## orthorhombic ScGeTe4 [Cmc2_1]
LDA results
density of states within about 0.4 eV of the Fermi energy: 0.435 states/eV per atom

## monoclinic Cu2ZnSnS4 [C2]
r²SCAN results
theoretical density: 4.603 g/cm3
mean nearest-neighbor separation: 2.322 Å
experimental value: Cu2ZnSnS4 (tetragonal): density = 4.55 g/cm³ (calculated from X-ray cell)

## tetragonal SnPbSeTe [P4/nmm], +1.5% biaxial strain parallel to (001)
rev-vdW-DF2 results
a-axis lattice constant: 4.493 Å
c lattice constant: 12.55 Å
theoretical density: 6.981 g/cm3
mean nearest-neighbor separation: 3.052 Å
shortest center-to-vertex distance in the Pb coordination polyhedron: 3.127 Å
d_max from Pb to its first coordination shell: 3.196 Å

## orthorhombic Ti3Ni4Ge4 [Immm], +1% (001) biaxial strain, out-of-plane dimension fixed
vdW-DF3-opt1 results
density of states within about 0.4 eV of the Fermi energy: 0.620 states/eV per atom
strain-induced change in total energy: 2.892 meV per atom
mean in-plane normal stress in the tension-positive convention: 3.742 GPa